Computed values

With r2SCAN, we obtain for an Au-for-Cu substitution in Al2CuNiCo (space group P3m1, no. 156) (1 of 6 replaced) a density of states within about 0.4 eV of the Fermi level of 0.577 states/eV per atom. With LDA, we obtain for the (001) surface of Al3Y2Si2 (space group C2/m, no. 12) (t_film = 12.9 Å) (remark: doubtful: it includes the strain energy of another functional's geometry) a surface energy of 1.55 J/m2. With HSE06, we obtain for the (110) surface of Cr2WTa (space group Fm-3m, no. 225) (t_film = 4.3 Å) a work function of 4.63 eV. With EAM (force field), we obtain for AlAgCo2 (space group P3m1, no. 156) a lowest optical phonon at the zone centre (negative if imaginary) of 71.42 cm⁻¹. Calculations on a neutral In vacancy (8-fold site) in La9Ru4In5 (space group I4/mmm) (36-atom cell, from the pure elements) with PET-OMat-S (machine-learned potential) yield a formation energy of 1.66 eV. Calculations on a neutral Sb-on-Sr antisite in Pt3PdSr2Sb4 (space group P-4m2, no. 115) (30-atom host supercell) with r2SCAN yield a mean outward shift of the defect site's first shell of neighbours of -0.028 Å and a largest shift of a host atom of 0.227 Å. With HSE06, we obtain for the (100) surface of GaSn2CuO4 (space group C2/m, no. 12) (t_film = 5.6 Å) a surface energy of 0.18 J/m2. With r2SCAN, we obtain for the (001) surface of B19′ TiNi (t_film = 4.6 Å) a surface energy of 1.88 J/m2. With r2SCANh, we obtain for a Lu-for-Eu substitution (site 2 of 2) in europium thiosilicate (space group P21/m, no. 11) (with 12.5% lutetium) a theoretical widest gap near the Fermi level of 0.740 eV and a theoretical gap between filled and empty levels of 0.000 eV. Calculations on a N-for-O substitution (site 2 of 3) in ordered Ba0.5Ca0.5HfO3 (space group Imm2, no. 44) (1 of 18 replaced) with BEEF-vdW (remark: doubtful: it includes the strain energy of another functional's geometry) yield a substitution energy of 5.51 eV. Calculations on RhMo2Ta3 (space group P4/mmm, no. 123) with r2SCAN yield a theoretical band gap of 0.00 eV. With rMS-RPBEl, we obtain for the (010) surface of ZnRhCa (space group Pnma, no. 62) (t_film = 8.7 Å) (remark: doubtful: it includes the strain energy of another functional's geometry) a surface energy of 0.95 J/m2.